Calculated properties

crystal, case, method, remark, average phonon-defect scattering rate at 1 THz [ns⁻¹], average phonon-defect scattering rate at 1.5 THz [ns⁻¹], average phonon-defect scattering rate at 2 THz [ns⁻¹], average phonon-defect scattering rate at 3 THz [ns⁻¹], average phonon-defect scattering rate at 4 THz [ns⁻¹], average phonon-defect scattering rate at 6 THz [ns⁻¹]
cubic AlP, "Ga_Al center, with 1 × 10²⁰ cm⁻³ of charge-neutral defects", r2SCAN + T-matrix and Boltzmann transport, this method missed its lab check, 0.095, 0.62, 3.0, 71, 73, 40